First-principles data

Crystal; Space group; Theory; Density [g/cm³]; Energy above competing phases [meV/atom]; Cohesive energy [eV/atom]
AgAuBr3Cl; Cc, #9; r²SCAN+rVV10; 6.01; -2; 2.49